First-principles data

With r2SCAN meta-GGA, we obtain for Al6PdLa [#123] a mean Bader charge (La) of 1.34 e and a mean Bader charge (Pd) of -3.48 e.
With r2SCAN meta-GGA, we obtain for Ca2MnIr2 [Immm] a mean Bader charge (Ca) of 1.35 e, a mean Bader charge (Mn) of 0.44 e and a mean Bader charge (Ir) of -1.57 e.
With r²SCAN+U+rVV10, we obtain for Tl5FeCl8 [F-43m] a mean Bader charge (Tl) of 0.73 e, a mean Bader charge (Fe) of 1.61 e and a mean Bader charge (Cl) of -0.66 e.
With r²SCAN+rVV10, we obtain for FeNaS2 [#12] a mean Bader charge (Na) of 0.88 e, a mean Bader charge (Fe) of 1.06 e and a mean Bader charge (S) of -0.97 e.
Calculations on Ba2RhCu [P63/mmc] with r²SCAN+rVV10 yield a mean Bader charge (Ba) of 0.81 e, a mean Bader charge (Rh) of -1.16 e and a mean Bader charge (Cu) of -0.45 e.
With r2SCAN meta-GGA, we obtain for Zr2GeSi [P21/m] a mean Bader charge (Zr) of 1.33 e, a mean Bader charge (Ge) of -1.35 e and a mean Bader charge (Si) of -1.30 e.
With r2SCAN meta-GGA, we obtain for PtPdSr2 [#123] a mean Bader charge (Sr) of 1.33 e, a mean Bader charge (Pd) of -1.21 e and a mean Bader charge (Pt) of -1.45 e.
With r2SCAN meta-GGA, we obtain for ZnPd2Sc4 [#166] a mean Bader charge (Sc) of 1.48 e, a mean Bader charge (Pd) of -2.43 e and a mean Bader charge (Zn) of -1.06 e.
Calculations on BaAuIn2Ga [I4mm] with r2SCAN meta-GGA yield a mean Bader charge (Ba) of 1.28 e, a mean Bader charge (Au) of -1.13 e, a mean Bader charge (In) of 0.09 e and a mean Bader charge (Ga) of -0.33 e.
With r2SCAN meta-GGA, we obtain for Ag4PdLa [#216] a mean Bader charge (La) of 1.55 e, a mean Bader charge (Pd) of -0.60 e and a mean Bader charge (Ag) of -0.24 e.
Calculations on PaCaK2Se4 [#10] with r²SCAN+rVV10 yield a mean Bader charge (K) of 0.80 e, a mean Bader charge (Ca) of 1.50 e, a mean Bader charge (Pa) of 2.12 e and a mean Bader charge (Se) of -1.30 e.
With r2SCAN meta-GGA, we obtain for Pt2Pd4Mg [#12] a mean Bader charge (Mg) of 1.63 e, a mean Bader charge (Pd) of -0.25 e and a mean Bader charge (Pt) of -0.31 e.